First-principles data

| compound | symmetry | method | remark | result |
|---|---|---|---|---|
| ZnPdTeO₆ | #163 | r2SCAN + SOC | - | intrinsic thermopower at 900 K -271 μV/K |
| Cu2HgSnTeS3 | Cm | r2SCAN + SOC | The undoped crystal's own electrons and holes change the coefficient by 10 μV/K or more up to 10¹⁹ per cm³ at 300 K, up to 10²⁰ at 600 K and up to 10²⁰ at 900 K, and the second set's often at heavier doping and lower temperature too. Those values, of which some even have their sign reversed, hang on the gap, and on giving electrons and holes the same relaxation time. r2SCAN usually makes a gap too narrow. HSE06 gives these bands a gap of 0.51 eV | Seebeck coeff. (intrinsic, 3rd most conductive direction, 300 K) -112 μV/K; Seebeck coeff. (intrinsic, 3rd most conductive direction, 600 K) -122 μV/K; Seebeck coeff. (intrinsic, 3rd most conductive direction, 900 K) -106 μV/K |